Simulation summary

## Zn7Se6Te [R3m]
MACE-MPA-0 (machine-learned potential) results
volume: 24.6 Å³ per atom

## Rh<sub>9</sub>TiHf<sub>2</sub> [P-3m1]
PBEsol results
volume: 14.4 Å³ per atom

## ZnAuZr<sub>2</sub> [Pmmm]
HSE06 results
volume: 19.0 Å³ per atom

## Ga<sub>2</sub>Cr [P6/mmm]
OFR2 results
volume: 14.7 Å³ per atom

## Mg<sub>2</sub>NH [R-3m]
LDA results
volume: 10.6 Å³ per atom

## SrAs<sub>2</sub>S<sub>4</sub> [P1]
PET-OMAD-S (machine-learned potential) results
volume: 25.0 Å³ per atom

## Al<sub>2</sub>NiRh [Cm]
r2SCAN results
volume: 12.9 Å³ per atom

## Cu2Ga2STe3 [C2], +1% biaxial strain in the (001) plane
N12 results
volume: 24.9 Å³ per atom